Calculated properties

| compound | symmetry | system | functional | remark | result |
|---|---|---|---|---|---|
| thiogallate-type CdAl₂S₄ | - | +2.4% biaxial strain parallel to (110), zero out-of-plane strain | r²SCAN | - | CBM effective mass 0.28 m0 |
| P3-type NaVS₂ | - | - | PBE | - | net magnetization 0.5 μ_B/atom |
| FeB-type MnB | - | - | PBE | - | average DOS within approximately ±0.2 eV of the Fermi level 0.492 states/eV per atom; spin polarisation of the electronic states near the Fermi level 28.46 %; maximum local spin moment 1.898 μ_B |
| RuIrSi₄ | P4/mmm | - | r²SCAN | - | average DOS within approximately ±0.2 eV of the Fermi level 0.541 states/eV per atom |
| AuPb4 | Ccce | +1.5% shear strain between [100] and [001] | PBEsol | doubtful | E_strain 0.252 meV/atom |
| CaIn₂ | P6₃/mmc | (0001) in-plane biaxial strain of -1.2% | r²SCAN | - | cell volume per atom 27 Å3/atom |
| NaLaTi₂O₆ | I4̄2m | - | optB88-vdW | doubtful | directionally averaged hole effective mass (harmonic mean) 1.993 m0 |
| GeHf₃O₈ | Cmmm | - | MACE-MPA-0 (machine-learned potential) | - | cell volume per atom 12 Å3/atom |
| HfF₂I₂ | Cmmm | - | PBE+D3(BJ) | - | cell volume per atom 31 Å3/atom |
| cubic perovskite BaVO₃ | - | - | HSEsol | doubtful | maximum local spin moment 1.112 μ_B |
| W₃GeSi₅ | Cm | +3% strain along [010], no Poisson relaxation | r²SCAN | - | mean NN distance 2.587 angstrom; shortest W–X distance (X in the first shell) 2.592 angstrom; d_max from W to its first coordination shell 2.703 angstrom |
| Sc₆InSnC₂ | Fm3̄m | under uniaxial strain of -2% in the [110] direction | MACE-MPA-0 (machine-learned potential) | - | cell volume per atom 18 Å3/atom |